DFT results

Crystal & Space group & Method & Result \\
\hline
Ga$_4$PAs$_2$Sb & R3m & PET-OMAD-S (machine-learned potential) & arithmetic mean of the Voigt and Reuss shear moduli 35.20 GPa; E$_{Hill}$ 88.78 GPa; c$_{11}$ 113.0 GPa; c$_{12}$ 36.69 GPa; c$_{13}$ 32.47 GPa; c$_{33}$ 128.2 GPa \\
TiAgInSn & Pmmm & GGA-PBEsol & volume per atom 19.1 Å³ per atom \\